breakdown of C2H5 already adsorbed on Al/Rh-terminated RhAl(110) into CH3* and CH2* | harmonic transition-state theory on optB88-vdW//rev-vdW-DF2 (remark: the same calculation in rev-vdW-DF2 missed its lab check on barriers) | decadic logarithm of the forward rate coefficient in s⁻¹ at 200 °C -2.1 | decadic logarithm of the forward rate coefficient in s⁻¹ at 300 °C 0.4 | decadic logarithm of the forward rate coefficient in s⁻¹ at 400 °C 2.2 | log10 of the reverse rate constant in s⁻¹ at 300 °C, per site at unit coverages 5.7
gas-phase insertion TiCpCl3 + SiCl2 → Ti(SiCl3)CpCl2 | PBE0-D3(BJ)//ωB97X-D3(BJ) (remark: the same calculation in ωB97M-V missed its lab check on transition metals' reaction enthalpies) | ΔHr(T = 298 K) -130.8 kJ/mol
gaseous Si(OEt)⁻, triplet, anion of: ethoxosilicon | B2GP-PLYP-D3(BJ)//ωB97X-D3(BJ) (remark: the singlet is spin-contaminated, so the true gap is probably about twice this) | S–T gap E_singlet − E_triplet (without ZPVE) 0.17 eV
SiO2 in the amorphous state, reaction Si-O + HF → Si-F + H-O of one molecule with one Si-O bond, single 1.63 Å bond picked for low TS energy, attacked Si 4-fold coordinated by O, leaving O 2-fold coordinated by Si, bond angle at that O 125° | rev-vdW-DF2 on r2SCAN+rVV10 geometries (remark: not checked against measurements; a learned potential made the glass) | relative energy ΔE of the reactant complex (free gas + empty glass = 0) -0.35 eV
Ga2O3 in the amorphous state, Ga atom (bonded to 4 O; 3.84 Å from the defect) at interstitial H (charge -1; as a hydroxyl; nearest metals Ga at 2.4 Å, Ga at 2.4 Å, Ga at 2.8 Å, Ga at 3.0 Å and Ga at 3.3 Å) | r²SCAN (remark: not checked against measurements; a learned potential made the glass; metals trap two of the electrons, and in HSE06 such forms are almost never as stable as charge +1; includes a lasting rearrangement of the glass; without the cell's charged background, about 0.2 eV higher per unit of positive charge; with the core hole its sign may differ) | ΔEB(Ga 1s, initial state) with respect to the pristine-film Ga average 0.09 eV | Ga 1s binding energy shift without final-state effects, relative to the same atom in the absence of the defect 0.02 eV
anatase titania, Pt at an interstitial site (Pt(i)) | r²SCAN | closest platinum–oxygen distance, charge state +5 1.92 Å | closest platinum–oxygen distance, charge state +4 1.98 Å
the aqueous equilibrium [Hf(OH)4(H2O)2] + C10H16N2O8 ⇌ [Hf(C10H12N2O8)(H2O)2] + 4 H2O, ligand, in any protonation state: ethylenediaminetetraacetate | r2SCAN-D4/SMD//B3LYP-D4 with 12 explicit outer waters (remark: not checked against measurements, and ωB97M-V/SMD's mean absolute error on binding constants is 1.8 log units) | log10(Keq) at T = 25 °C 27.3
AlCl3 on an initially clean (110) surface of RuAl, associative (non-dissociative) adsorption at 1.00 nm⁻² | r2SCAN+rVV10 (remark: at best metastable, as a reacted form is lower in r2SCAN+rVV10; some Bader basins are ill defined) | q_ads (Bader, net) -0.12 e